Computed values

r²SCAN+U gives NaUO3 (R3c) a sizes of spin moments (with spin-orbit coupling, U) of 0.86 μB.

r²SCAN+U gives CsInNpBr6 (P312) a sizes of spin moments (with spin-orbit coupling, Np) of 2.86 μB and a net spin moment (with spin-orbit coupling) of 2.88 μB per formula unit.

r2SCAN meta-GGA predicts that perovskite-type CuTa2O6 (Pmmm) has a sizes of spin moments (with spin-orbit coupling, Cu) of 0.67 μB.

r²SCAN+rVV10 predicts that Tl3Mn2ZrSe6 (C2/m) has a sizes of spin moments (with spin-orbit coupling, Mn) of 4.26 μB and a net spin moment (with spin-orbit coupling) of 9.14 μB per formula unit.